YSc4 [I4/mmm] by PBEsol+SOC -> density of states within about 0.2 eV of the Fermi level 1.796 states/eV per atom
beryllium zinc oxide BeZn2O3 [Imm2, #44] by GGA-PBEsol -> lowest optical phonon at the zone centre (negative if imaginary) 116.2 cm⁻¹, mean lattice thermal conductivity at 300 K 22.35 W/(m K), mean lattice thermal conductivity at 300 K with a single isotope of each element 24.49 W/(m K)